DFT results

CaSn$_4$Te$_5$ [I4/m, tetragonal] by r2SCAN+rVV10 -> modulus of rigidity (G) 28 GPa, elastic modulus (E) 70 GPa
CsZnInTe$_3$ [C2/c, monoclinic] by r2SCAN+rVV10 -> ΔH$_f$ -0.79 eV atom⁻¹